Simulation summary

At the anisotropic Eliashberg theory in PBEsol level, Ti2AsTe2 [R-3m] shows an anisotropic Eliashberg Tc of 0.0 K.